Simulation summary

Formula & System & Theory & Result \\
\hline
HfO$_{2}$ with the monoclinic P21/c structure and dual cation substitution by Ba (6.25%) and Mo (6.25%) & fully relaxed, single Hf$_{28}$Ba$_{2}$Mo$_{2}$O$_{64}$ SQS & r²SCAN+rVV10 & O effective coordination number 3.0; mean bond distance of O to its bonded neighbours 2.093 Å \\
Pbcn-Hf$_{0.5}$Zr$_{0.5}$O$_{2}$ containing 3.12 at.% Ga (cation basis) and 1.56 at.% F (anion basis) & fully relaxed, single Zr$_{16}$Hf$_{15}$GaO$_{63}$F SQS & r²SCAN+rVV10 & O effective coordination number 2.9; mean bond distance of O to its bonded neighbours 2.082 Å; F effective coordination number 2.9; mean bond distance of F to its bonded neighbours 2.231 Å \\